DFT results

formula	space group	case	method	remark	defect formation energy [eV]
UAsS	I4/mmm	neutral vacancy on the arsenic sublattice, vs. pure elements, 30 atoms/cell	SOGGA	doubtful: it includes the strain energy of another functional's geometry	0.96
Y12Ni6Sn	Im-3	neutral vacancy on the yttrium sublattice, vs. pure elements, 38 atoms/cell	PET-OMat-S (machine-learned potential)	-	2.21
W3Se2Te4	P-6m2	neutral W vacancy (next to 6 Te), 36-atom cell, from the pure elements	MACE-MPA-0 (machine-learned potential)	doubtful: it includes the strain energy of another functional's geometry	1.81
ZrPd14Bi	P4/mmm	neutral bismuth-on-palladium antisite defect (site 2 of 5), vs. pure elements, 32 atoms/cell	DFT-r2SCAN	-	-0.84
Al6P3As2Sb	Cm	neutral antimony-on-aluminum antisite defect (site 2 of 6), vs. pure elements, 72 atoms/cell	PET-OMat-S (machine-learned potential)	-	2.32
CdZnGeO4	Cmcm	neutral vacancy on the zinc sublattice, vs. pure elements, 28 atoms/cell	MACE-MPA-0+D3(BJ) (machine-learned potential)	-	5.34
LaYSbTe	R3m	neutral vacancy on the yttrium sublattice, vs. pure elements, 28 atoms/cell	DFT-HSE06	doubtful: it includes the strain energy of another functional's geometry	2.27
Zn7S3Te4	Imm2	neutral S vacancy (site 1 of 2), 28-atom cell, from the pure elements	DFT-PBEsol	doubtful: this method may have relaxed the cell to another structure than the given one	3.53